DFT results

alpha-Al2O3, complex formed by an Y substitutional on Al and a Zn substitutional on Al (YAl–ZnAl), charge +1, spin 1, about C1 symmetry, nucleus: O with 3 Al at 1.89 to 2.11 Å, with the most spin by HSE06 → isotropic hyperfine parameter a for ¹⁷O -24.9 MHz, uniaxial hyperfine constant b of the oxygen-17 nucleus (A∥ = a + 2b) -57.6 MHz, ¹⁷O C_Q -12.2 MHz, η 0.26, net spin within the atom's Voronoi cell 0.737 electrons, integrated s spin density inside the atomic PAW sphere 0.012 electrons
m-ZrO2, In substitutional on Zr (InZr), charge 0, spin 1/2, about C1 symmetry, nucleus: O with 2 Zr at 2.09 to 2.13 Å and 1 O at 2.33 Å, with the most spin by PBEsol on HSE06 geometries (remark: a lower, rearranged state exists) → isotropic hyperfine parameter a for ¹⁷O -25.8 MHz, uniaxial hyperfine constant b of the oxygen-17 nucleus (A∥ = a + 2b) -74.6 MHz, ¹⁷O C_Q -8.66 MHz, net spin within the atom's Voronoi cell 0.495 electrons
beta-Ga2O3 (space group C2/m), Li on Ga's site next to Sn on Ga's site, charge 0, spin 1/2, on the Ga site with 6 O at a mean 2.00 Å and the Ga site with 6 O at a mean 2.00 Å, about C1 symmetry, nucleus: O with 2 Ga at 1.90 to 2.05 Å and 1 Li at 2.15 Å, with the most spin by DD-PBE0 on HSE06 geometries → isotropic hyperfine parameter a for ¹⁷O -51.9 MHz, uniaxial hyperfine constant b of the oxygen-17 nucleus (A∥ = a + 2b) -133 MHz, ¹⁷O C_Q -14.6 MHz, net spin within the atom's Voronoi cell 0.904 electrons
hexagonal La2O3, Zn substitutional on La (ZnLa), charge +1, spin 1, about Cs symmetry, nucleus: O with 1 Zn at 2.00 Å and 3 La at 2.45 to 2.63 Å, 3.1 Å from the atom with the most spin by r²SCAN on HSE06 geometries (remark: a lower, rearranged state exists; in a test radical the isotropic part was over 25% off the all-electron value) → isotropic hyperfine parameter a for ¹⁷O -7.28 MHz, uniaxial hyperfine constant b of the oxygen-17 nucleus (A∥ = a + 2b) -5.00 MHz